First-principles data

Sc$_{5}$SbSe$_{5}$ [No. 12] by the Boltzmann equation for a metal (r2SCAN, scaled by Ziman's formula, with PBEsol's spin-orbit correction) -> phonon-limited resistivity at 77 K by Ziman's formula in r2SCAN, with any correction for spin-orbit coupling 4.81 μΩ cm
Sc$_{3}$ReO [No. 12] by the Boltzmann equation for a metal (r2SCAN, scaled by Ziman's formula, with PBEsol's spin-orbit correction) -> phonon-limited resistivity at 77 K by Ziman's formula in r2SCAN, with any correction for spin-orbit coupling 9.88 μΩ cm
TlHfTe$_{2}$ [No. 164] by the Boltzmann equation for a metal (r2SCAN, scaled by Ziman's formula, with PBEsol's spin-orbit correction) -> phonon-limited resistivity at 77 K by Ziman's formula in r2SCAN, with any correction for spin-orbit coupling 15.79 μΩ cm
Ti$_{2}$Ta$_{2}$C$_{3}$ [No. 12] by the Boltzmann equation for a metal (r2SCAN, scaled by Ziman's formula, with PBEsol's spin-orbit correction) -> phonon-limited resistivity at 77 K by Ziman's formula in r2SCAN, with any correction for spin-orbit coupling 2.76 μΩ cm